DFT results

the reaction Ru(EtCp)2* → Ru(cyclo[C(CHCH3)CHCHCHCH])(EtCp)* + H* on Ru(0001) precovered with 3.8 CO per nm² (1.59 nm² cell) was studied in harmonic transition-state theory on optB88-vdW//rev-vdW-DF2 (remark: the same calculation in rev-vdW-DF2 missed its lab check on clean surfaces' barriers; may be too fast, as any rise to the separated fragments isn't counted), where its log10(kf/s⁻¹) at 200 °C equals 8.7, its log10(kf/s⁻¹) at 300 °C equals 9.4 and its log10(kf/s⁻¹) at 400 °C equals 10.0.